amorphous HfO2 film surface with an areal OH density of 6.7/nm², reaction O-H* + acetone → O-(acetone·H)*, surface cell area 1.19 nm², p = 10 Pa / transition-state theory on HSE06-D3(BJ)//r2SCAN+rVV10 (remark: r2SCAN+rVV10 missed its lab check on sticking probabilities; a lower path may exist; includes a surface proton's move; one patch of a glass that a learned potential made; the product can fall back, so it assumes a further step that takes 1 s; with estimated vibrations) / log10 of the net rate per site in s⁻¹, ignoring competing reactions (150 °C): -9.4 / log10 of the net rate per site in s⁻¹, ignoring competing reactions (250 °C): -10.6 / log10 of the net rate per site in s⁻¹, ignoring competing reactions (350 °C): -11.3 / log10 of the net rate per site in s⁻¹, ignoring competing reactions (450 °C): -11.9